Q: What does DFT-r2SCAN give for the (1 0 0) facet of Rh5Ge3 (space group Pbam) (8.1 Å film)?
A: The work function is 4.5 eV.

Q: What does DFT-r2SCAN give for the (1 0 1) facet of Al8Si (space group I4/mmm) (3.6 Å film)?
A: The work function is 4.5 eV.

Q: What does r2SCAN+D3(BJ)-ATM+SOC give for the (100) surface of Sc2ZrAl5 (space group I4/mmm) (6.1 Å film)?
A: The work function is 3.9 eV.

Q: What does DFT-r2SCAN give for the (11-20) facet of Cr4ZnC2P (space group P-6m2) (5.7 Å film) (remark: doubtful)?
A: The work function is 4.5 eV.

Q: What does DFT (LDA) give for the (1 1 0) facet of full-Heusler NbNi2Sn (13.0 Å film)?
A: The work function is 4.8 eV.

Task: estimate the DFT-HSE06 result for a (10-10) thin film of Ti6NiAs2 (about 12 Å thick (on the ordered crystal's own axes), with Nb for the outermost Ti).
Answer: work function 4.3 eV

Q: What does DFT-PBEsol give for the (1 0 0) facet of YCu2Ga2 (space group P4/nmm) (6.1 Å film)?
A: The work function is 4.0 eV.

Task: estimate the DFT-r2SCAN result for the (1 0 0) facet of HfAsP (space group P4/nmm) (7.2 Å film).
Answer: work function 4.6 eV